DFT results

Calculations on a Ga atom (neighbours O at 1.83, 1.84, 1.85 and 1.88 Å; nearest metal Ga at 2.96 Å; 2.44 Å from the defect) at interstitial H (charge +1; as a hydroxyl; nearest metals Ga at 2.4 Å, Ga at 2.4 Å, Ga at 2.8 Å, Zn at 2.9 Å and Ga at 3.0 Å) in amorphous Ga-Zn oxide (Ga:Zn = 5:1) with HSE06 ΔSCF on r2SCAN geometries (remark: not checked against measurements; a learned potential made the glass; without the cell's charged background, about 0.2 eV higher per unit of positive charge) yield a ΔBE(Ga 2p) relative to the Ga mean in the defect-free film of 0.59 eV. With HSE06 ΔSCF on r2SCAN geometries, we obtain for a Ga atom (neighbours O at 1.81, 1.85 and 1.87 Å; H at 1.59 Å; nearest metal In at 3.35 Å; 1.59 Å from the defect) at an O vacancy holding one H (charge -1; as H on metal; the missing O was bonded to 3 Ga; nearest metals Ga at 1.6 Å, Ga at 2.1 Å, Ga at 2.9 Å, In at 3.1 Å and In at 3.4 Å) in a-In-Ga-O (cation ratio In:Ga = 1:2) (remark: not checked against measurements; a learned potential made the glass; metals trap two of the electrons, and in HSE06 such forms are almost never as stable as charge +1; includes a lasting rearrangement of the glass; without the cell's charged background, about 0.2 eV higher per unit of positive charge) a ΔBE(Ga 2p) relative to the Ga mean in the defect-free film of -0.17 eV.